Computed values

[r²SCAN with HSE06 band edges] orthorhombic MgBeO2 (space group Pna21), Be_{i} center, at the defect's most favorable μ limit (remark: further charges may be stable): formation energy at the VBM for charge state +2 = -5.81 eV, formation energy at the VBM for charge state +1 = -0.40 eV, formation energy at the VBM for charge state 0 = 5.25 eV
[r²SCAN with HSE06 band edges] tetragonal NaZnP (space group P4/nmm), Zn_{P} center, at the defect's most favorable μ limit: formation energy at the VBM for charge state +3 = 1.67 eV, formation energy at the VBM for charge state +2 = 1.49 eV, formation energy at the VBM for charge state +1 = 1.54 eV, formation energy at the VBM for charge state 0 = 2.09 eV, formation energy at the VBM for charge state -1 = 3.11 eV, formation energy at the VBM for charge state -2 = 4.37 eV
[r²SCAN+rVV10 with HSE06 band edges] trigonal SrMg2Bi2 (space group P-3m1), Te_{Bi} center, at the defect's most favorable μ limit: formation energy at the VBM for charge state +1 = -0.31 eV, formation energy at the VBM for charge state 0 = 0.81 eV
[r²SCAN+rVV10 with HSE06 band edges] orthorhombic ordered W0.5Mo0.5S2 (space group Cmm2), Mo_{W} center, at the defect's most favorable μ limit: formation energy at the VBM for charge state 0 = -0.03 eV
[r²SCAN with HSE06 band edges] trigonal zinc sulfide (space group P3m1), N_{S} center, 1b site at fractional coordinates 1/3, 2/3, 0.84, optimal growth conditions for forming this defect (remark: further charges may be stable): formation energy at the VBM for charge state +1 = 2.83 eV, formation energy at the VBM for charge state -1 = 3.17 eV
[r²SCAN with HSE06 band edges] hexagonal SrSnSi3O9 (space group P-6c2), Sn_{Sr} center, at the defect's most favorable μ limit (remark: further charges may be stable): formation energy at the VBM for charge state 0 = 1.01 eV
[r²SCAN+rVV10 with HSE06 band edges] AgCuCdSiTe4 (space group I-4), Sr on Ag's site, in the growth that favours it most: formation energy at the VBM for charge state +1 = 1.46 eV, formation energy at the VBM for charge state 0 = 2.61 eV
[r²SCAN with HSE06 band edges] YF3 (space group P63/m), F vacancy, in the growth that favours it most: formation energy at the VBM for charge state +1 = -6.45 eV, formation energy at the VBM for charge state 0 = 0.86 eV, formation energy at the VBM for charge state -1 = 9.32 eV, formation energy at the VBM for charge state -2 = 19.79 eV, formation energy at the VBM for charge state -3 = 30.30 eV